We ran PET-OMAD-S+D3(BJ) (machine-learned potential) on Hf3Ge3N8 (No. 174) and found that its average volume per atom is 14.3 A^3/atom.